DFT results

Crystal	Space group	Case	Method	Remark	Highest Γ-point phonon frequency [cm⁻¹]
monoclinic Na₂Ga₂OSe₃	No. 5	-	HISS	without LO-TO splitting	662
tetragonal tantalum copper germanide TaCuGe₂	No. 129	-	PET-OMat-S (machine-learned potential)	without LO-TO splitting	231
V2Rh3	Immm	-	HSE06	without LO-TO splitting	283
trigonal hafnium titanium carbide HfTi₅C₆	No. 164	-	PET-OMat-S (machine-learned potential)	without LO-TO splitting	703
tetragonal AlGe₂Sb	No. 122	-0.8% isotropic strain within the (001) plane	CHGNet 0.3.0 (machine-learned potential)	doubtful: it relaxed to a cell whose proportions differ from the given one's by over 8%; without LO-TO splitting	331
cubic ordered Cs₀.₅Rb₀.₅VN₂	No. 216	under uniaxial strain of +2% in the [110] direction, other dimensions fixed	HSE06	without LO-TO splitting	1063
tetragonal gold gallium tin sulfide AuGaSnS₄	No. 82	using the AgGaSnS₄ cell parameters	r²SCAN	without LO-TO splitting	348
tetragonal intermetallic MnZnSn	No. 129	using the MnZnGe cell parameters	r²SCAN	without LO-TO splitting	277